First-principles data

When CaY2P (space group R-3m) is calculated with r2SCAN, the unit-cell edge length a is 3.925 Å, the cell parameter along the c axis is 28.79 Å, the density ρ is 3.228 g cm⁻³ and the mean distance to the closest neighbouring atom is 3.042 Å.
We ran r2SCAN on SrLaPd2As2 (space group C2/m, monoclinic) and found that its unit-cell edge length a is 7.535 Å, its lattice parameter b is 4.342 Å, its cell parameter along the c axis is 8.465 Å, its density ρ is 7.066 g cm⁻³, its mean distance to the closest neighbouring atom is 2.762 Å and its average distance from Sr to its 12 nearest neighbors is 3.330 Å.